Calculated properties

According to HSE06 ΔSCF on r2SCAN+rVV10 geometries, an F atom (bonded to 2 Hf of the surface) of reacted F2 (split into 2 × F (on Hf)) on fluorinated monoclinic HfO2(-111), with 18.3 F per nm² (coverage 0.76 per nm²) (remark: not checked against measurements; the surface is metastable, as it has a lower form; other products may be lower) has a F 1s binding energy shift relative to F bonded to F in gas-phase F₂ of -4.01 eV.
According to r2SCAN ΔSCF on r2SCAN+rVV10 geometries, an F atom (bonded to B; one of 2 alike) of intact adsorbed BF3 on (2×2)-O/Ru(0001) (0.25 ML, hcp hollow) (surface concentration Γ = 0.99 nm⁻²) (remark: not checked against measurements) has a BE(F 1s) + Φ(adsorbate-free surface) − BE(F 1s, F bonded to B in BF₃ gas) of -4.34 eV, a F 1s BE shift, initial-state part (adsorbate-free surface WF added, reference: F bonded to B in gas-phase BF₃) of -1.93 eV and a final-state term of ΔBE(F 1s) vs. F bonded to B in gas-phase BF₃, after adding the work function Φ of the adsorbate-free surface of -2.41 eV.
At the HSE06 ΔSCF on r2SCAN+rVV10 geometries level, an F atom (bonded to O of the surface) of reacted F2 (split into F (on Si) and FHO (with OH from the slab, with no bond to the surface)) on amorphous SiO₂ bearing 4.1 OH groups per square nanometer (surface concentration Γ = 0.69 nm⁻²) (remark: not checked against measurements; one small patch, and a learned potential made the glass; the surface is metastable, as it has a lower form; other products may be lower; less sure, as electrons probably drifted into a level that the hole pulls down) shows a F 1s binding energy shift relative to F bonded to F in gas-phase F₂ of -3.54 eV.
According to PBEsol ΔSCF on r2SCAN+rVV10 geometries, an F atom (bonded to Hf) of intact adsorbed HfF4 on hydroxylated α-Al₂O₃(0001) (15.3 bridging OH/nm²) (surface concentration Γ = 0.73 nm⁻²) (remark: not checked against measurements) has a F 1s core-level shift with respect to Hf-bound F in gaseous HfF₄ of -5.04 eV.